formula	case	method	remark	result
wurtzite AlN with Ca on 2.08% of the cation sites and O on 2.08% of the anion sites	stress-free, one quasi-random Al47CaN47O cell, uniform polarization reversal through the layered hexagonal structure	r2SCAN+rVV10	not checked against measurements	polarization reversal barrier 218.7 meV per formula unit; energy of the switched state relative to the initial state, with the dopant sites unchanged 0.0 meV per formula unit; switched charge density along c divided by two (P$_s$) 132.0 μC/cm²
(Mg, Si)-codoped w-AlN with Mg on 8.33% and Si on 8.33% of cation sites	film orientation (0001), biaxial strain +3%, one Al$_{40}$Mg$_4$Si$_4$N$_{48}$ SQS, switching path: uniform, via layered hexagonal	LDA	not checked against measurements	polarization reversal barrier 175.1 meV per formula unit; energy of the switched state relative to the initial state, with the dopant sites unchanged 2.2 meV per formula unit; switched charge density along c divided by two (P$_s$) 120.9 μC/cm²
(Mg, W)-codoped w-AlN with Mg on 37.5% and W on 12.5% of cation sites	zero stress, single Al$_{24}$Mg$_{18}$W$_6$N$_{48}$ SQS, homogeneous polarization switching via the nonpolar h-BN-like phase	PBEsol	not checked against measurements; an electronic state is unsure; a structure wasn't relaxed in its final electronic state; a structure has almost no gap, so the k-mesh may be too coarse; sensitive to the k-mesh or electronic state	polarization reversal barrier 29.1 meV per formula unit; energy of the switched state relative to the initial state, with the dopant sites unchanged 26.9 meV per formula unit
(Be, Ge)-codoped w-AlN with Be on 16.7% and Ge on 16.7% of cation sites	zero stress, single Al$_{32}$Be$_8$Ge$_8$N$_{48}$ SQS, lowest-energy unconstrained switching path found, 48 f.u. reversed	r²SCAN	not checked against measurements	polarization reversal barrier 86.0 meV per formula unit
polar Pca2₁ phase of ZrO$_2$ with 6.25 cat.% In and compensating vacancies on 1.56% of O sites	Zr$_{30}$In$_2$O$_{63}$ SQS (one configuration), (111) film strained biaxially by -2%, collective polarization reversal, anions crossing the cation planes, Pbcm-mediated	r2SCAN+rVV10	not checked against measurements	polarization reversal barrier 129.2 meV per formula unit; energy of the switched state relative to the initial state, with the dopant sites unchanged 8.0 meV per formula unit; switched charge density along c divided by two (P$_s$) 66.2 μC/cm²; P$_s$ along the film normal 39.5 μC/cm²
(Mg, Hf)-codoped w-AlN with Mg on 16.7% and Hf on 16.7% of cation sites	film orientation (0001), biaxial strain -3%, one Al$_{32}$Mg$_8$Hf$_8$N$_{48}$ SQS, switching path: uniform, via layered hexagonal	r²SCAN	not checked against measurements	polarization reversal barrier 488.0 meV per formula unit; energy of the switched state relative to the initial state, with the dopant sites unchanged -5.6 meV per formula unit; switched charge density along c divided by two (P$_s$) 133.8 μC/cm²
polar Pca2₁ phase of HfO$_2$ with 6.25 cat.% Y and compensating vacancies on 1.56% of O sites	(001) film, ε$_{xx}$ = ε$_{yy}$ = +3%, single SQS cell (Hf$_{30}$Y$_2$O$_{63}$), lowest unconstrained switching pathway found, 32 f.u. switched	LDA	not checked against measurements; the path passes a structure below both polar states; its saddle is one of uniform reversal	polarization reversal barrier 21.4 meV per formula unit
polar orthorhombic (Pca21) ZrO2 with Sr on 6.25% of the cation sites and compensating vacancies on 3.12% of the O sites	(001) film at 0% biaxial strain, one quasi-random Zr30Sr2O62 cell, uniform polarization reversal with oxygen crossing the cation planes, through Pbcm	LDA	not checked against measurements	polarization reversal barrier 122.6 meV per formula unit; energy of the switched state relative to the initial state, with the dopant sites unchanged 0.0 meV per formula unit; switched charge density along c divided by two (P$_s$) 62.7 μC/cm²
polar Pca2₁ phase of HfO$_2$ with 12.5 cat.% Al and compensating vacancies on 3.12% of O sites	(001) film, 0% biaxial strain, Hf$_{28}$Al$_4$O$_{62}$ SQS cell, homogeneous polarization switching with polar and spacer layers interchanged	HSE06 on r2SCAN+rVV10 geometries	not checked against measurements; a more distorted form of the stress-free polar phase is lower	polarization reversal barrier 12.8 meV per formula unit
wurtzite AlN with P on 4.17% of the anion sites	stress-free, Al48P2N46 cell, lowest unconstrained path found for polarization reversal in 48 formula units	HSE06 on r2SCAN+rVV10 geometries	not checked against measurements	polarization reversal barrier 91.0 meV per formula unit
polar orthorhombic (Pca21) Hf0.5Zr0.5O2 with Lu on 6.25% of the cation sites and compensating vacancies on 1.56% of the O sites	(111) film at +2% biaxial strain, one quasi-random Hf15Zr15Lu2O63 cell, uniform polarization reversal through the tetragonal structure	LDA	not checked against measurements	polarization reversal barrier 28.5 meV per formula unit; energy of the switched state relative to the initial state, with the dopant sites unchanged 6.3 meV per formula unit; switched charge density along c divided by two (P$_s$) 47.0 μC/cm²
polar Pca2₁ phase of Hf$_{0.5}$Zr$_{0.5}$O$_2$ with 3.12 cat.% Zn and compensating vacancies on 1.56% of O sites	Zr$_{16}$Hf$_{15}$ZnO$_{63}$ SQS (one configuration), (001) film strained biaxially by -2%, collective polarization reversal, anions crossing the cation planes, Pbcm-mediated	r2SCAN+rVV10	not checked against measurements	polarization reversal barrier 126.7 meV per formula unit; energy of the switched state relative to the initial state, with the dopant sites unchanged 1.0 meV per formula unit; switched charge density along c divided by two (P$_s$) 64.7 μC/cm²
polar Pca2₁ phase of HfO$_2$ with 6.25 cat.% Nd and compensating vacancies on 1.56% of O sites	Hf$_{30}$Nd$_2$O$_{63}$ SQS (one configuration), (111) film strained biaxially by -2%, collective polarization reversal, anions crossing the cation planes, Pbcm-mediated	r²SCAN	not checked against measurements	polarization reversal barrier 156.0 meV per formula unit; energy of the switched state relative to the initial state, with the dopant sites unchanged 12.4 meV per formula unit; switched charge density along c divided by two (P$_s$) 66.9 μC/cm²
wurtzite Zn0.67Mg0.33O with Sr on 4.17% of the cation sites	stress-free, one quasi-random Zn30Mg16Sr2O48 cell, lowest unconstrained path found for polarization reversal in 48 formula units	PBEsol	not checked against measurements	polarization reversal barrier 49.3 meV per formula unit
(Ca, Ti)-codoped w-AlN with Ca on 8.33% and Ti on 8.33% of cation sites	film orientation (0001), biaxial strain +3%, one Al$_{40}$Ca$_4$Ti$_4$N$_{48}$ SQS, switching path: uniform, via layered hexagonal	r2SCAN+rVV10	not checked against measurements	polarization reversal barrier 173.3 meV per formula unit; energy of the switched state relative to the initial state, with the dopant sites unchanged 15.1 meV per formula unit; switched charge density along c divided by two (P$_s$) 111.3 μC/cm²
Pca2₁ ZrO$_2$ with 6.25% Ta on cation sites and 3.12% N on anion sites	stress-free, single Zr$_{30}$Ta$_2$O$_{62}$N$_2$ special quasirandom structure, collective polarization reversal through the nonpolar tetragonal intermediate	r²SCAN	not checked against measurements	polarization reversal barrier 41.6 meV per formula unit; energy of the switched state relative to the initial state, with the dopant sites unchanged 1.1 meV per formula unit; switched charge density along c divided by two (P$_s$) 51.1 μC/cm²
polar Pca2₁ phase of Hf$_{0.5}$Zr$_{0.5}$O$_2$ with 3.12 cat.% Sr and compensating vacancies on 1.56% of O sites	Zr$_{16}$Hf$_{15}$SrO$_{63}$ SQS (one configuration), (111) film strained biaxially by 0%, collective polarization reversal, anions crossing the cation planes, Pbcm-mediated	r²SCAN	not checked against measurements	polarization reversal barrier 158.1 meV per formula unit; energy of the switched state relative to the initial state, with the dopant sites unchanged 0.8 meV per formula unit; switched charge density along c divided by two (P$_s$) 66.4 μC/cm²
(Mg, Zr)-codoped w-AlN with Mg on 8.33% and Zr on 8.33% of cation sites	film orientation (0001), biaxial strain -3%, one Al$_{40}$Mg$_4$Zr$_4$N$_{48}$ SQS, switching path: uniform, via layered hexagonal	LDA	not checked against measurements	polarization reversal barrier 533.8 meV per formula unit; energy of the switched state relative to the initial state, with the dopant sites unchanged 6.8 meV per formula unit; switched charge density along c divided by two (P$_s$) 141.8 μC/cm²
polar orthorhombic (Pca21) Hf0.5Zr0.5O2	(011) film at -2% biaxial strain, one quasi-random Hf16Zr16O64 cell, uniform polarization reversal with oxygen crossing the cation planes, through Pbcm	LDA	not checked against measurements	polarization reversal barrier 136.1 meV per formula unit; switched charge density along c divided by two (P$_s$) 65.6 μC/cm²
polar Pca2₁ phase of HfO$_2$ with 6.25 cat.% Ca and compensating vacancies on 3.12% of O sites	(111) film, -2% biaxial strain, Hf$_{30}$Ca$_2$O$_{62}$ SQS cell, homogeneous polarization switching with polar and spacer layers interchanged	PBEsol	not checked against measurements	polarization reversal barrier 65.9 meV per formula unit; energy of the switched state relative to the initial state, with the dopant sites unchanged 52.0 meV per formula unit; switched charge density along c divided by two (P$_s$) 50.1 μC/cm²
(Zn, Ti)-codoped w-AlN with Zn on 16.7% and Ti on 16.7% of cation sites	(0001) film, ε$_{xx}$ = ε$_{yy}$ = -3%, single SQS cell (Al$_{32}$Zn$_8$Ti$_8$N$_{48}$), lowest unconstrained switching pathway found, 48 f.u. switched	HSE06 on r2SCAN+rVV10 geometries	not checked against measurements	polarization reversal barrier 84.1 meV per formula unit
(Li, Ta)-codoped w-GaN with Li on 4.17% and Ta on 4.17% of cation sites	zero stress, single Ga$_{44}$Li$_2$Ta$_2$N$_{48}$ SQS, lowest-energy unconstrained switching path found, 48 f.u. reversed	LDA	not checked against measurements	polarization reversal barrier 106.5 meV per formula unit
polar Pca2₁ phase of HfO$_2$ with 6.25 cat.% Lu and compensating vacancies on 1.56% of O sites	(111)-oriented film at 0% epitaxial strain, biaxial, one Hf$_{30}$Lu$_2$O$_{63}$ special quasirandom structure, uniform switching through the t-phase	HSE06 on r2SCAN+rVV10 geometries	not checked against measurements	polarization reversal barrier 64.5 meV per formula unit
polar orthorhombic (Pca21) HfO2 with La on 6.25% of the cation sites and H on 3.12% of the anion sites	stress-free, one quasi-random Hf30La2O62H2 cell, uniform polarization reversal with the polar and spacer layers swapping roles	PBEsol	not checked against measurements	polarization reversal barrier 90.4 meV per formula unit; energy of the switched state relative to the initial state, with the dopant sites unchanged 32.9 meV per formula unit; switched charge density along c divided by two (P$_s$) 50.4 μC/cm²
AlN (wurtzite, overall cation-site occupancy: Mg 25%, Hf 25%, dopants only in every other basal plane)	free of stress, Al$_{24}$Mg$_{12}$Hf$_{12}$N$_{48}$ per cell, coherent 180° polarization switching through the hexagonal layered form	r2SCAN+rVV10	not checked against measurements	polarization reversal barrier 48.4 meV per formula unit; energy of the switched state relative to the initial state, with the dopant sites unchanged 0.0 meV per formula unit; switched charge density along c divided by two (P$_s$) 112.6 μC/cm²
polar o-ZrO$_2$ co-doped on the cation sublattice with Ba (3.12%) and Ta (6.25%)	no applied stress, Zr$_{29}$Ta$_2$BaO$_{64}$ quasirandom supercell (one configuration), homogeneous reversal via polar-spacer layer interchange	HSE06 on r2SCAN+rVV10 geometries	not checked against measurements	polarization reversal barrier 34.5 meV per formula unit
polar orthorhombic (Pca21) HfO2 with Ti on 6.25% of the cation sites	(001) film at +2% biaxial strain, one quasi-random Hf30Ti2O64 cell, lowest unconstrained path found for polarization reversal in 32 formula units	r2SCAN+rVV10	not checked against measurements; the path passes a structure below both polar states; its saddle is one of uniform reversal	polarization reversal barrier 7.6 meV per formula unit
wurtzite ZnO with 16.7% Co on the cation sublattice	zero stress, single Zn$_{40}$Co$_8$O$_{48}$ SQS, homogeneous polarization switching via the nonpolar h-BN-like phase	r2SCAN+rVV10	not checked against measurements; a structure has almost no gap, so the k-mesh may be too coarse; an electronic state is unsure	polarization reversal barrier 110.8 meV per formula unit; energy of the switched state relative to the initial state, with the dopant sites unchanged -0.2 meV per formula unit
polar o-HfO$_2$ co-doped on the cation sublattice with Ba (3.12%) and W (3.12%)	stress-free, single Hf$_{30}$BaWO$_{64}$ special quasirandom structure, collective polarization reversal through the nonpolar tetragonal intermediate	r2SCAN+rVV10	not checked against measurements; the tetragonal structure is distorted	polarization reversal barrier 60.5 meV per formula unit; energy of the switched state relative to the initial state, with the dopant sites unchanged -11.8 meV per formula unit; switched charge density along c divided by two (P$_s$) 52.6 μC/cm²
(Mg, V)-codoped w-AlN with Mg on 25% and V on 12.5% of cation sites	zero stress, single Al$_{30}$Mg$_{12}$V$_6$N$_{48}$ SQS, lowest-energy unconstrained switching path found, 48 f.u. reversed	LDA	not checked against measurements	polarization reversal barrier 68.1 meV per formula unit
Pca2₁ HfO$_2$ with 6.25% Al on cation sites and 3.12% H on anion sites	stress-free, single Hf$_{30}$Al$_2$O$_{62}$H$_2$ special quasirandom structure, collective polarization reversal through the nonpolar tetragonal intermediate	r²SCAN	not checked against measurements; the tetragonal structure is distorted	polarization reversal barrier 67.7 meV per formula unit; energy of the switched state relative to the initial state, with the dopant sites unchanged 36.0 meV per formula unit; switched charge density along c divided by two (P$_s$) 47.1 μC/cm²
polar Pca2₁ phase of Hf$_{0.5}$Zr$_{0.5}$O$_2$ with 6.25 cat.% Mg and compensating vacancies on 3.12% of O sites	Hf$_{15}$Zr$_{15}$Mg$_2$O$_{62}$ SQS (one configuration), (111) film strained biaxially by -2%, collective polarization reversal, anions crossing the cation planes, Pbcm-mediated	r2SCAN+rVV10	not checked against measurements	polarization reversal barrier 142.8 meV per formula unit; energy of the switched state relative to the initial state, with the dopant sites unchanged 9.9 meV per formula unit; switched charge density along c divided by two (P$_s$) 69.5 μC/cm²; P$_s$ along the film normal 41.5 μC/cm²